Compound  System  Method  Remark  Result
bare RuAl(110)  surface Ru atom (bonded to 6 Al and 4 Ru, and to 2 C of the adsorbate; 0.2 Å above the adsorbate-free surface's top heavy atom) beside intact adsorbed tricarbonyl(1,3-cyclohexadiene)ruthenium, coverage 1.00 per nm²  r²SCAN ΔSCF on r²SCAN+rVV10 geometries  its lab check passed, but had no case like this; its calibration, in a metal, may not carry over  Ru 3d5/2 XPS peak position on a Fermi-referenced binding-energy scale calibrated with one measured line 279.25 eV
Ru(0001) (clean surface)  surface Ru atom (bonded to H and 9 Ru, and to Al of the adsorbate; level with the adsorbate-free surface's top heavy atom) beside reacted AlHMe2 (split into CH4Al (on Ru) and CH3 (on Ru)), adsorbed at a surface density of 0.99 × 10¹⁴ per cm²  PBEsol ΔSCF on r²SCAN+rVV10 geometries  its lab check passed, but had no case like this; other products may be lower  Ru 3d5/2 XPS peak position on a Fermi-referenced binding-energy scale calibrated with one measured line 279.75 eV; Ru 3d5/2 BE shift from the substrate signal -0.24 eV